Calculations on AsCrIn₂Te₃ in R3m with r2SCAN+rVV10 (remark: the magnetic order is undecided) yield a highest magnetic moment on any atom of 3.30 μB, a saturation magnetic polarisation Js of 0.00 T and an energy change from FM to the most stable non-FM ordering of -1 meV per magnetic atom.
Calculations on CuSe₂V in I4̄2d with r2SCAN+rVV10 yield a highest magnetic moment on any atom of 1.88 μB, a saturation magnetic polarisation Js of 0.27 T and an energy change from FM to the most stable non-FM ordering of 38 meV per magnetic atom.